First-principles data

crystal & symmetry & case & method & remark & result \\
\hline
CrCuAl & I4mm, No. 107 & - & mBEEF & not the ground state; doubtful & D(E) averaged from about 0.2 eV below to about 0.2 eV above EF 0.560 states/eV per atom; average Fermi velocity 3.057 10⁵ m/s \\
trigonal BaSi₂ & - & +1.6% [11-20] uniaxial strain & vdW-DF3-opt1 & - & D(E) averaged from about 0.2 eV below to about 0.2 eV above EF 0.330 states/eV per atom; average Fermi velocity 5.600 10⁵ m/s \\
LuInSe₂ & R3m, No. 160 & - & PET-OMAD-S (machine-learned potential) & - & elastic tensor component C44 22.66 GPa; Poisson's ratio (Hill) 0.279; longitudinal sound velocity vl (polycrystalline) 3.081 km s⁻¹; S-wave velocity of the polycrystalline material 1.705 km s⁻¹; Debye temperature from elastic constants 190.6 K \\
PtAu5 & P-62m & -1% uniaxial strain along [1-100] & r2SCAN & - & V/N 17 A^3/atom \\